DFT results

| Compound | Symmetry | Functional | Remark | Result |
|---|---|---|---|---|
| I4LiY | P2/m, No. 10 | DFT (r2SCAN) | - | crystallographic density Dx 4.25 g cm⁻³; signed distance to the hull of all other phases (positive above) 18 meV per atom; cohesive energy of the solid 3.33 eV/atom |
| HgInPSe | Pmn21 | r2SCAN+rVV10 | - | bulk modulus 57 GPa |
| AlBe4Ir | F-43m, No. 216 | DFT (r2SCAN) | - | cell volume per atom 9.4 Å³ per atom |
| F6MgPb(10-11) surface | R-3, No. 148 | r2SCAN+rVV10 | perhaps lowered by a distortion | surface energy per unit area 0.82 J/m2 |